DFT results

TiRuFeGe [F-43m] / DFT-HSE06 / volume per atom 12.8 Å³ per atom